Calculated properties

[r²SCAN+rVV10] SrLaAgS3 (#62): CBM effective mass = 0.96 m_0
[r2SCAN meta-GGA] TlPaNpO6 (#74): CBM effective mass = 4.80 m_0
[r2SCAN meta-GGA] TbErW2N6 (#15): CBM effective mass = 1.60 m_0
[r²SCAN+U] ZnFeSn2O6 (#1): CBM effective mass = 0.26 m_0
[r2SCAN meta-GGA] Er2ZnS4 (Pnma): CBM effective mass = 0.65 m_0
[r2SCAN meta-GGA] Li2PaRuO6 (R-3): CBM effective mass = 2.10 m_0
[r²SCAN+U] MoO(SO4) (P-1): CBM effective mass = 1.20 m_0
[r2SCAN meta-GGA] Y2AmF8 (#12): CBM effective mass = 0.64 m_0
[r²SCAN+U] Mn3Cr(PO4)6 (#146): CBM effective mass = 5.20 m_0
[r²SCAN+rVV10] Fr4HgBi2 (#166): CBM effective mass = 0.21 m_0
[r2SCAN meta-GGA] Na2Sm2Ti3O10 (I4/mmm): CBM effective mass = 0.63 m_0
[r2SCAN meta-GGA] Li2SrTa2O7 (#139): CBM effective mass = 0.46 m_0